Calculated properties

rhombohedral GeSi6C7 (#160) was studied in DFT (r2SCAN), where its electron effective mass equals 0.41 m_e.
BaSrW2O8 (I-4m2) was studied in DFT (r2SCAN), where its electron effective mass equals 1.07 m_e.
Within AM05+SOC, cubic intermetallic LiBeZrAu (#216) is found to have an electron effective mass of 1.07 m_e.
monoclinic ordered Ca2MgTe2.5S0.5 (#12) was studied in DFT (PBEsol) (remark: doubtful), where its electron effective mass equals 0.37 m_e.